crystal, system, method, remark, result
parallel bilayer of GaSe-type AlSe on HfSe2 midway between AbC AbbA and AbC BccB stacking, "anion positions in capital letters, lowest plane first, strained to remove the lattice mismatch", HSE06-D3(BJ) on r²SCAN+rVV10 geometries, not checked against measurements, ΔV (top vacuum − bottom vacuum) 40.4 mV
bilayer of ZrSSe (S-Zr-Se from the bottom) on GaSe in AbbA AbC stacking, "anion positions in capital letters, lowest plane first, strained to remove the lattice mismatch", rev-vdW-DF2, not checked against measurements, ΔV (top vacuum − bottom vacuum) -230.1 mV
parallel heterobilayer of MgCl2 on PtSe2 with AbC AbC stacking, "anion positions in capital letters, lowest plane first, strained to remove the lattice mismatch", optB86b-vdW, not checked against measurements, ΔV (top vacuum − bottom vacuum) 223.7 mV; interlayer shear mode of rigid layers 17.6 cm^-1; layer-breathing phonon frequency with the layers treated as rigid 33.0 cm^-1
an antiparallel bilayer of MgCl2 on SnS2 in AbC CbA stacking, "sites lettered from the bottom, anions in capitals, strained to a common lattice", HSE06-D3(BJ) on r²SCAN+rVV10 geometries, not checked against measurements, ΔV (top vacuum − bottom vacuum) 31.7 mV
parallel heterobilayer of MgBr2 on SnSe2 with AbC AbC stacking, "anion positions in capital letters, lowest plane first, strained to remove the lattice mismatch", rev-vdW-DF2, not checked against measurements, ΔV (top vacuum − bottom vacuum) 155.0 mV; interlayer shear mode of rigid layers 14.6 cm^-1; layer-breathing phonon frequency with the layers treated as rigid 28.6 cm^-1
SeWS/SWSe bilayer of Janus WSSe in the AbA BcB configuration, "out-of-plane pressure of 1 GPa, stacking labeled bottom to top, anions in uppercase", rev-vdW-DF2, not checked against measurements, ΔV (top vacuum − bottom vacuum) -89.8 mV; interlayer shear mode of rigid layers 19.3 cm^-1; layer-breathing phonon frequency with the layers treated as rigid 33.3 cm^-1; energy spacing between the highest and second-highest valence bands at K 97 meV; average electrostatic potential at the top-layer atoms relative to the bottom-layer atoms -88.7 mV
a bilayer of GaSe-type GaInTe2 (Te-Ga-In-Te from the bottom) midway between AbbA BaaB and AbbA CbbC stacking, "sites lettered from the bottom, anions in capitals", rev-vdW-DF2, not checked against measurements, ΔV (top vacuum − bottom vacuum) -165.8 mV
SnS2-supported PtSSe layer (S-Pt-Se bottom to top) in the registry halfway between AbC AcB and AbC BaC, "anion positions in capital letters, lowest plane first, strained to remove the lattice mismatch", optB86b-vdW, not checked against measurements, ΔV (top vacuum − bottom vacuum) 620.7 mV
bilayer of GaSe-type Ga2SSe (S-Ga-Ga-Se from the bottom) on PtSe2 midway between AbC AccA and AbC BaaB stacking, "anion positions in capital letters, lowest plane first, strained to remove the lattice mismatch", rev-vdW-DF2, not checked against measurements, ΔV (top vacuum − bottom vacuum) 359.7 mV
"AbC/CbA-stacked PtSSe over HfS2 (S, Pt and Se planes from the bottom up)", "anion positions in capital letters, lowest plane first, strained to remove the lattice mismatch", HSE06-D3(BJ) on r²SCAN+rVV10 geometries, not checked against measurements, ΔV (top vacuum − bottom vacuum) 834.1 mV
a bilayer of MoSSe (S-Mo-Se from the bottom) on MoSSe (Se-Mo-S from the bottom) in AbA BcB stacking, "under a vertical pressure of 1 GPa, sites lettered from the bottom, anions in capitals", optB86b-vdW, not checked against measurements, ΔV (top vacuum − bottom vacuum) -88.3 mV; interlayer shear mode of rigid layers 23.2 cm^-1; layer-breathing phonon frequency with the layers treated as rigid 39.2 cm^-1; energy spacing between the highest and second-highest valence bands at K 92 meV; average electrostatic potential at the top-layer atoms relative to the bottom-layer atoms -86.1 mV
bilayer van der Waals heterostructure of MgBr2 on GaSe in the antiparallel AbbA CbA configuration, "anion positions in capital letters, lowest plane first, strained to remove the lattice mismatch", HSE06-D3(BJ) on r²SCAN+rVV10 geometries, not checked against measurements, ΔV (top vacuum − bottom vacuum) 99.9 mV